[transition-state theory on RPBE//r2SCAN+rVV10] (100)-oriented germanium (2×1 surface, 1 OH + 1 H on each dimer, all OH on one side of the dimer row), etch step (*Ge)2(*GeH)Ge(OH) + HBr(g) → (*Ge)2GeBr(OH) + *GeH2 (HBr breaking the Ge-Ge dimer bond), at the Ge that starts bonded to O at 1.80, Ge at 2.44, Ge at 2.45 and Ge at 2.51 Å, whose 2.51 Å bond breaks, 1.28 nm² cell (remark: r2SCAN+rVV10 missed its lab check on barriers; a higher saddle may lie on the way): common logarithm of the rate in s⁻¹ per empty site for crossing the barrier from the gas at 1 Torr and 250 °C = -8.7, common logarithm of the rate in s⁻¹ per empty site for crossing the barrier from the gas at 1 Torr and 600 °C = -4.1